First-principles data

r²SCAN predicts that monoclinic Ga4TiO8 in C2/m has a formation energy of -2.37 eV/atom.
r2SCAN+D3(BJ)-ATM gives monoclinic Rb2OsO2F4 in C2/m a formation energy of -2.26 eV/atom.
AM05 predicts that Cs3RbH4Se4 in P1 has a formation energy of -0.86 eV/atom.
r²SCAN predicts that tetragonal ZnInGaSe4 in I-4 has a formation energy of -0.76 eV/atom.
r2SCAN+SOC predicts that monoclinic TaNbPt2Au8 in C2/m has a formation energy of -0.09 eV/atom.
HSE gives K2CuBr in Cmcm a formation energy of -0.78 eV/atom.
SCAN+rVV10 gives orthorhombic Ca2Pd2Cu in Immm (remark: doubtful: it includes the strain energy of another functional's geometry) a formation energy of -0.59 eV/atom.
RPA@r2SCAN predicts that ScTiB4 in P6/mmm (1 + 1 superlattice) has a formation energy of -0.96 eV/atom.
GGA-PBEsol gives tetragonal SrAuSi3 in I4mm a formation energy of -0.45 eV/atom.
MS2 gives rhombohedral KLiNb2O6 in R3 a formation energy of -2.66 eV/atom.
optB88-vdW predicts that Ti2WCu6 in P6/mmm (remark: doubtful: it includes the strain energy of another functional's geometry) has a formation energy of 0.01 eV/atom.
r²SCAN gives Ba5TeSe4 in Immm a formation energy of -2.32 eV/atom.
r2SCAN+D3(BJ)-ATM predicts that orthorhombic Ca2ThS4 in Cmmm has a formation energy of -2.39 eV/atom.
DFT-LDA gives Cr3MnSn2 in P4mm a formation energy of 0.27 eV/atom.
DFT-LDA gives monoclinic Ag4SiGeS6 in Cm a formation energy of -0.36 eV/atom.
WC predicts that rhombohedral Ca2In4SO7 in R3m (remark: doubtful: it includes the strain energy of another functional's geometry) has a formation energy of -1.88 eV/atom.